Simulation summary

Within r2SCAN+rVV10 with HSE06 band edges, interstitial molybdenum (Moᵢ) in In₃AlAs₄ (space group No. 215) (alloy with an ordered atomic arrangement) (remark: a lower state may be missing; spin-orbit coupling matters here, and is left out; less sure for a partly filled d or f shell) is found to have a transition level ε(+2/+1) measured from the VBM of 0.53 eV and a transition level ε(+2/+1) measured down from the CBM of 0.51 eV.

The reaction HfCpCl3 → C5H4Cl3Hf* + H* (by C-H scission; HfCpCl3 = trichloro(cyclopentadienyl)hafnium) at a full inhibitor layer of bis(dimethylamino)dimethylsilane (bound by SiMe2(NMe2)2 → SiC6H17N2* + ½ H2; 1.9 per nm²) on bare Ru(0001) (1.57 nm² cell, gas at 10 Pa) was studied in transition-state theory on r2SCAN+rVV10 (remark: not checked against measurements; assumes that the H is carried off; the inhibitors move aside, over an unknown barrier; with estimated vibrations), where its log10 of the net rate per site in s⁻¹ at 150 °C, ignoring competing reactions equals -6.7, its log10 of the net rate per site in s⁻¹ at 250 °C, ignoring competing reactions equals -5.8 and its log10 of the net rate per site in s⁻¹ at 350 °C, ignoring competing reactions equals -5.2.

the reaction Ir(PF₃)(g) → Ir(g) + PF₃(g) was studied in r2SCAN-D4//ωB97X-D3(BJ) (remark: not checked against measurements; includes a large, rough spin-orbit shift), where its 0 K bond dissociation energy equals 2.83 eV.

Within HSE06-D3(BJ)//r2SCAN+rVV10, an inhibitor layer of methoxytrimethylsilane (bound by SiMe3(OMe) + H* → SiC3H9* + CH4O) on a-HfO₂ (6.7 OH/nm²) (surface cell area 1.19 nm²) (remark: r2SCAN+rVV10 missed its lab check on layers' densities and losses; one patch of a glass that a learned potential made) is found to have a coverage at saturation, defined by site exhaustion or by further molecules gaining over 0.5 eV less than the first of 2.5 molecules per nm².

Within PBE0-D3(BJ)/SMD//B3LYP-D4, the aqueous reaction C2H10O3Si3 (SMILES C[Si]1(C)O[SiH2]O[SiH2]O1) + H2O → Si(OH)(CH3)2(OSiH2OSiH2OH) (1 M in pure H2O, no dissociation, no explicit solvent waters) (remark: checked against only a few measurements) is found to have a ΔG of reaction (25 °C) of 10.1 kJ/mol.

a near-interfacial V_O center in the SiO₂ (amorphous)/β-Ga₂O₃(2̄01) stack (at a depth of 1.4 Å in amorphous SiO₂ from interface 1, 2-fold coordinated by Si) was studied in DFT-HSE06 (remark: one site in one model), where its integrated spin density in charge state +1 equals 1 μB, its minimum Si–Si distance across the vacancy (q = +1) equals 4.68 angstrom and its highest Hirshfeld atomic spin density, on Si, q = +1 equals 0.70 μB.

Within detailed balance with unit sticking on rev-vdW-DF2, N(CH₃)₃ on Ir(111) (remark: this method missed its lab check on binding energies) is found to have a log10 of the rate constant for desorption in s⁻¹ at 200 °C of 3.2, a log10 of the rate constant for desorption in s⁻¹ at 300 °C of 5.6 and a log10 of the rate constant for desorption in s⁻¹ at 400 °C of 7.3.

An Al atom (bonded to 5 O at 1.82 to 1.87 Å; 4.0 Å into the amorphous Al2O3 from the interface) in a stack of Al₂O₃ film on a cation-terminated (001) In₀.₅Ga₀.₅As substrate was studied in PBEsol ΔSCF on HSE06 geometries (remark: atoms' shifts narrowly missed their lab check; one small model of the interface; the alloy is an ordered stand-in; the frozen core made Al's shifts 12% off in test molecules), where its ΔBE(Al 2p) vs. the amorphous Al₂O₃ interior mean equals -0.22 eV, its initial-state Al 2p core-level shift with respect to the average line position inside the a-Al₂O₃ equals -0.22 eV and its ΔBE(Al 2p) from final-state screening (vs. a-Al₂O₃ interior average) equals 0.00 eV.

Within rev-vdW-DF2, SiF2 adsorbed on bare NiAl(110) (coverage 1.08 per nm², intact) (remark: the same calculation in r2SCAN+rVV10 missed its lab check) is found to have an adsorption energy, negative when adsorption is favourable of -2.02 eV.

Within r2SCAN+rVV10, the reaction Si-O + H2 → Si-H + H-O of one molecule with one Si-O bond in P-doped silica glass (PSG, atomic P/Si = 1/8, Si₃₂P₄O₇₄ supercell) (before the reactant molecule is introduced, at a 1.63 Å bond chosen as representative, target Si bound to 4 O, leaving-group O shared by 2 Si with a bridging angle of 130°) (remark: the glass is a bond-switching model) is found to have a Bader charge on the attacked Si atom of 3.26 e and a q_Bader(leaving O) of -1.63 e.

Within transition-state theory on HSE06-D3(BJ)//r2SCAN+rVV10, the reaction CH3(g) + H* → CH4(g) (abstraction by a radical) at a surface P atom on H-covered InP(001), 2×2 reconstructed (one H atom per surface dimer, 1.39 nm² supercell) (remark: r2SCAN+rVV10 missed its lab check on barriers) is found to have a log₁₀ of the rate of crossing the barrier from the gas, per free site, in s⁻¹, at p = 1 Torr and T = 400 °C of 4.8, a log₁₀ of the rate of crossing the barrier from the gas, per free site, in s⁻¹, at p = 1 Torr and T = 550 °C of 4.7 and a log₁₀ of the rate of crossing the barrier from the gas, per free site, in s⁻¹, at p = 1 Torr and T = 700 °C of 4.7.

molybdenum interstitial in amorphous Si₄O₅N₂ (net charge +1, Fermi energy at midgap, cell average over ground-state sites) was studied in PBEsol on r2SCAN geometries (remark: not checked against measurements; a learned potential made the glass), where its dissolution energy relative to bulk Mo equals 4.20 eV and its solution energy (atomic Mo reference) equals -2.92 eV.

A Ga atom (bonded to 4 O; 3.60 Å from the defect) at interstitial H (charge -1; as a hydroxyl; nearest metals Ga at 2.4 Å, In at 2.6 Å, Zn at 2.9 Å, Ga at 3.1 Å and Ga at 3.3 Å) in amorphous In-Ga-Zn-O (In:Ga:Zn = 1:1:2) was studied in DFT-r2SCAN (remark: such values missed their lab check; a learned potential made the glass; metals trap two of the electrons, and in HSE06 such forms are almost never as stable as charge +1; includes a lasting rearrangement of the glass; the sign means little, as η is near 1), where its C_Q (e²qQ/h) of ⁷¹Ga equals -19.4 MHz and its quadrupole asymmetry parameter η equals 0.94.

a bilayer of α-In2Se3-type In2S3 (fourfold side up) on α-In2Se3-type In2S3 (fourfold side down) midway between AbBcA BaCcB and AbBcA CbAaC stacking (sites lettered from the bottom, anions in capitals) was studied in HSE06-D3(BJ) on r2SCAN+rVV10 geometries (remark: not checked against measurements; a layer's own planes slip at some shifts, so it may keep its form only by symmetry; sensitive to the layer spacing, which this method didn't relax), where its relative stacking energy (AbBcA BaCcB set to zero) equals 30.63 meV per unit cell.

Cleavage fracture on a (111) plane decorated with Co_Al substitutional defects in Al (aluminium) (space group No. 225) (Γ_Co = 3.63 nm⁻² (1 per 4 primitive 2D cells), cell charge q = 0, cleaved between atomic planes spaced by 2.30 Å) was studied in DFT-r2SCAN, where its decohesion stress at 2.2 Å opening without atomic relaxation equals 2.55 GPa.

Within DD-RSH-CAM, a carbon-on-oxygen substitution (C_O) in HfSiO₄ (hafnium orthosilicate) (space group No. 141) is found to have a nearest-neighbour C–Si distance, charge state -1 of 1.75 angstrom, an off-center distance of the C dopant, charge state -1 of 0.05 angstrom, a nearest-neighbour C–Si distance, charge state -2 of 1.70 angstrom and an off-center distance of the C dopant, charge state -2 of 0.05 angstrom.

The reaction MoCp2H2 → MoH(C5H5)2* + H* (MoCp2H2 = bis(cyclopentadienyl)dihydridomolybdenum) at a full inhibitor layer of (dimethylamino)trimethylsilane (bound by SiMe3(NMe2) → SiC5H14N* + ½ H2; 2.0 per nm²), less one molecule per cell, on bare Mo(110) slab (1.54 nm² slab cell, gas phase at 10 Pa) was studied in transition-state theory on r2SCAN+rVV10 (remark: not checked against measurements; from a constrained structure, not a true saddle; the true top may be higher; with estimated vibrations), where its log10 of the net rate per site in s⁻¹ at 150 °C, ignoring competing reactions equals 4.2, its log10 of the net rate per site in s⁻¹ at 250 °C, ignoring competing reactions equals 4.2 and its log10 of the net rate per site in s⁻¹ at 350 °C, ignoring competing reactions equals 4.1.

the gas-phase reaction Ir(EtCp)(CO)2 + H2 → IrH(CO)2 + EtCpH was studied in CCSD(T)//PBE0-D3(BJ) (remark: not checked against measurements), where its molar enthalpy of reaction, Δ_rH_m, at 298 K equals 212.0 kJ/mol.

Within ωB97M-V//PBE0-D3(BJ), the gas-phase reaction YCp3(PMe3) → YCp3 + PMe3 (remark: not checked against measurements) is found to have a bond dissociation enthalpy at 298 K of 88.4 kJ/mol, a free energy change ΔG for the reaction at 298 K, 1 bar of 37 kJ/mol, a free energy change ΔG for the reaction at 500 K, 1 bar of 2 kJ/mol and a free energy change ΔG for the reaction at 700 K, 1 bar of -33 kJ/mol.

Within transition-state theory on r2SCAN+rVV10 (no better than guessing on published processes), the initial uptake of tricarbonyl(2,3-dimethylbutadiene)ruthenium after the inhibitor acetic acid (100 Pa; a full layer wherever it stays) on clean Ru(0001) vs. a-Si₃N₄ bearing 4.3 NH₂/nm² and 4.3 NH/nm² (partial pressure of the precursor: 10 Pa) (remark: this method missed its lab check on sticking probabilities; first steps on ideal surfaces, not a film's selectivity; one patch of a glass that a learned potential made; the slab has a lower form; this approach missed its lab check on selectivity; uptake on Ru(0001) is rough; uptake on Si3N4 may be too low) is found to have a lg of the substrate-to-substrate uptake rate ratio, Ru(0001) divided by Si₃N₄, T = 150 °C of -11.0, a lg of the substrate-to-substrate uptake rate ratio, Ru(0001) divided by Si₃N₄, T = 250 °C of -8.8 and a lg of the substrate-to-substrate uptake rate ratio, Ru(0001) divided by Si₃N₄, T = 350 °C of -6.9.

Within ωB97M-V//ωB97X-D3(BJ), the electron-induced dipolar dissociation of gaseous MoOCl₄ into O⁻ and MoCl₄⁺ (remark: not checked against measurements; unsure, as CCSD(T) disagrees) is found to have a thermochemical threshold at 0 K of 11.84 eV.

the gas-phase dissociative electron attachment e⁻ + ScCl2(SMe) → ScCl(SMe) + Cl⁻ was studied in ωB97M-V//ωB97X-D3(BJ) (remark: not checked against measurements; unsure, as CCSD(T) disagrees), where its thermochemical threshold at 0 K equals 1.65 eV.

Within r2SCAN+rVV10, an O vacancy near the interface of amorphous SiO2 on amorphous InGaZnO4 (model 2) (1.8 Å into the amorphous SiO2 from interface 1, total charge 0, reaction: Si-Si + HCl → Si-Cl + H-Si) (remark: one path at one site in one model; may include a change elsewhere in the stack; not checked against measurements) is found to have an initial-state energy relative to the isolated neutral site and gas-phase HCl of 0.49 eV, a ΔETS vs. neutral site + HCl(g) of 0.82 eV and an energy of the reaction-path end point relative to the neutral site and HCl at infinite separation of -2.76 eV.

Within optB88-vdW//r2SCAN+rVV10, the reaction MoOF4 → MoF4* + O* at a full inhibitor layer of bis(dimethylamino)dimethylsilane (bound by SiMe2(NMe2)2 → SiC4H12N* + C2H6N*; 1.3 per nm²) on bare W(110) (1.48 nm² cell) (remark: not checked against measurements) is found to have a reaction energy with the products still adsorbed, referenced to the separated reactants of -2.67 eV.

copper interstitial in amorphous La₂Si₂O₇ (EF at midgap) was studied in DFT-r2SCAN (remark: not checked against measurements; a learned potential made the glass), where its equilibrium charge state equals 1 e.

Ti–O bond cleavage in Ti(OH)₃-OTi(OH)₃ (a cluster model of TiO₂) by H₂PO₄⁻ in aqueous solution (3 additional explicit water molecules, 1 M etchant, pathway in which the metal first binds the incoming group) was studied in ωB97M-V/C-PCM//B3LYP-D4 (remark: this method missed its lab check; the change with temperature is unreliable; the metal has fewer neighbors than in many solids, so may react far more easily than its film; the metal may hold too few waters; ωB97M-V's barriers on metals are below measured ones; forms with a further bridge, which can be much lower, were left out), where its log10 of the per-bond transition state theory rate in s⁻¹ at 80 °C in 1 M etchant equals 1.7 and its log10 of the per-bond transition state theory rate in s⁻¹ at 160 °C in 1 M etchant equals 3.7.

the gas-phase dissociation CF3CH=CF2⁺ → CF3CHCF + F⁺ (parent molecule: 1,1,3,3,3-pentafluoropropene) was studied in ωB97M-V//ωB97X-D3(BJ) (remark: not checked against measurements), where its dissociation energy (T = 0 K) equals 12.40 eV.

Within HSE06 ΔSCF, a Si atom (bonded to 1 O at 1.70 Å and 2 Si at 2.44 to 2.46 Å; 1.3 Å from the defect's centre; 1.7 Å into the Si from the interface) at a Si vacancy (charge 0; 0.6 Å into the Si from the interface) in a stack of Si₄O₅N₂ layer on the (001) surface of silicon (remark: atoms' shifts narrowly missed their lab check; one small model of the interface; atoms move off their sites; the frozen core made Si's shifts 12% too large in test molecules) is found to have a Si 2p core-level binding-energy shift ΔEB from the average peak position inside the pristine silicon of 1.53 eV.

Within DFT-HSE06, a substitutional copper atom (Cu_Si) in Si (elemental silicon) (defect charge of -1) (remark: rough, as its electronic state depends on the k-points) is found to have an interatomic separation r(Cu-Si) for the 4 Si atoms closest to Cu of 2.30 angstrom.

HCHO(ads) → CH₂(ads) + O(ads) on Al₃Sc(111) with mixed Al/Sc termination was studied in RPBE//rev-vdW-DF2, where its activation energy from the adsorbed reactant equals 0.73 eV and its apparent activation barrier, referenced to the gas-phase reactant equals -0.70 eV.

Within DFT-r2SCAN, the 24 In atoms in a-InGaZnO₄ (cooling rate 3 K/ps) (defect-free quenched configuration #4) (remark: such values missed their lab check, which had only other elements; a learned potential made the glass) is found to have a mean absolute ¹¹⁵In NQCC (C_Q) over all In nuclei of 214 MHz, an average magnitude of C_Q(¹¹⁵In) for the 4 In atoms bonded to 5 O of 249 MHz and an average magnitude of C_Q(¹¹⁵In) for the 20 In atoms bonded to 6 O of 207 MHz.

Within scalar-relativistic PBE0, an isolated Ga⁰–Tl⁰ atom pair (lowest-energy state found, with respect to the isolated atoms) (remark: not checked against measurements; lacks spin-orbit coupling, which matters here) is found to have a pair interaction energy at an interatomic distance of 1.8 Å of 5.248 eV, a pair interaction energy at an interatomic distance of 2 Å of 1.395 eV, a pair interaction energy at an interatomic distance of 2.2 Å of -0.274 eV and a pair interaction energy at an interatomic distance of 2.4 Å of -0.931 eV.